Computed values

m-hafnium oxide, V_O-V_O associate, at O sites with 4 Hf neighbors (average 2.20 Å) and 4 Hf neighbors (average 2.20 Å), spin moment 0 μB in the 0 charge state and 1 μB in the -1 charge state, with the 0 charge state in a metastable structure by HSE06 hybrid DFT => ε(0/−) − Ev 4.88 eV, Ec − ε(0/−) 0.84 eV